Simulation summary

When Y2O in #70 is calculated with PBEsol, the average volume per atom is 19.4 Å³/atom.

We ran r²SCAN on a Sc atom occupying a Ti lattice site in Hf2TiSiO8 in #119 (1 out of 4) and found that its computed widest DOS gap near the Fermi level E_F is 4.367 eV and its computed energy separation between the highest filled and lowest empty states is 0.000 eV.

When a Cr atom occupying a Fe lattice site in FePd3 in #194 (1 out of 6) is calculated with PBEsol, the cell length a is 5.442 angstrom, the c-axis lattice parameter is 4.382 angstrom, the ⟨d_NN⟩ (dopant site, 12-fold coordination) is 2.709 angstrom and the ΔV_atom/V_atom is 0.280 %.

When K4ThSe4 in #2 is calculated with PBEsol, the average volume per atom is 36.1 Å³/atom.

When Y3CuAl5 in P-62m is calculated with HSE06, the mean density of states in a window of roughly ±0.2 eV centred on E_F is 0.348 states/eV per atom.

We ran SCAN+rVV10 on the neutral H interstitial in Sc4CSb2 in #139 (35-atom cell, μ_i = μ_i(pure element)) (remark: doubtful: it includes the strain energy of another functional's geometry) and found that its formation energy is 0.18 eV.

We ran HSE06 on the NiCu5Al4(010) surface in #8 (4.1 Å thick film) and found that its mean density of states in a window of roughly ±0.2 eV centred on E_F is 0.387 states/eV per atom.

We ran PBEsol on a Hf atom occupying a La lattice site in LaPd2Au in #51 (1 out of 8) and found that its mean density of states in a window of roughly ±0.4 eV centred on E_F is 0.410 states/eV per atom.

We ran PBEsol on the Ag2In3Bi(110) surface in #42 (9.9 Å thick film) and found that its mean density of states in a window of roughly ±0.2 eV centred on E_F is 0.425 states/eV per atom.

We ran r²SCAN on the (101) surface of V5Se4 in I4/m (12.3 Å film) (remark: doubtful: the cells may differ in a second way, such as a distortion that only some of them made, so their differences needn't come from the stated change) and found that its mean density of states in a window of roughly ±0.2 eV centred on E_F is 0.610 states/eV per atom.

When Se substituting for As in Cs2GeAs2 in Ibam (1 in 12) is calculated with PBEsol, the net magnetic moment of the simulation cell (spin only) is 0.988 Bohr magnetons and the maximum spin magnetic moment on a single atom is 0.089 Bohr magnetons.

When Be2Si2AsP3 in C2 is calculated with r²SCAN, the m_h* (harmonic average over directions) is 0.282 m_0, the modulus of rigidity (Hill average) is 73.17 GPa, the polycrystalline Young's modulus (Hill) is 174.9 GPa, the mixing energy relative to BeSiP2 and BeSiAs2 in the I-42d structure is 4.272 meV/atom, the Voigt-Reuss-Hill Poisson ratio ν_VRH is 0.195 and the longitudinal sound speed in the polycrystalline material is 8.137 km/s.

When Hf8C3N4 in #12 is calculated with PBEsol, the mean density of states in a window of roughly ±0.4 eV centred on E_F is 0.238 states/eV per atom.

When a (001)-cut slab of Ti3In (approximately 10 Å in thickness, {10-10}-oriented in the parent hexagonal frame, thallium in place of the outermost indium) is calculated with HSE06, the mean density of states in a window of roughly ±0.2 eV centred on E_F is 0.605 states/eV per atom.

We ran TM on the Ag2Se(100) surface in #62 (10.5 Å thick film) (remark: doubtful: the cells may differ in a second way, such as a distortion that only some of them made, so their differences needn't come from the stated change) and found that its electron affinity (EA) is 4.72 eV.

We ran r²SCAN on neutral antisite Ni on the Pd sublattice (next to 4 Fe, 3 Ni, 3 Pd and 2 Pt) in Fe3PtPd3Ni5 in #6 (24-atom supercell) and found that its average displacement of first-nearest-neighbor atoms away from the defect site is -0.040 angstrom and its maximum displacement of a host atom from its unrelaxed position is 0.068 angstrom.